Compound  Symmetry  Method  Result
α-copper iodate  -  harmonic phonons (r²SCAN+U, with PBEsol+U's Born charges)  lowest optical phonon at Γ (negative if imaginary) by r2SCAN+U 68 cm⁻¹; highest phonon at Γ without the LO shift by r2SCAN+U 803 cm⁻¹; lowest phonon among the waves that double the cell (negative if imaginary) by r2SCAN+U 37 cm⁻¹; top of the phonon spectrum by r2SCAN+U 819 cm⁻¹; mean phonon frequency by r2SCAN+U 337 cm⁻¹; ratio of the lowest phonon gap's upper edge to its lower (1 if there is no gap) by r2SCAN+U 1.09
Ba1 Co1 O5 Y2  Pnma  harmonic phonons (r²SCAN+U, with PBEsol+U's Born charges)  lowest optical phonon at Γ (negative if imaginary) by r2SCAN+U -120 cm⁻¹; highest phonon at Γ without the LO shift by r2SCAN+U 603 cm⁻¹; lowest phonon among the waves that double the cell (negative if imaginary) by r2SCAN+U -115 cm⁻¹; most imaginary phonon (negative, or 0 if there is none) by r2SCAN+U -120 cm⁻¹; top of the phonon spectrum by r2SCAN+U 611 cm⁻¹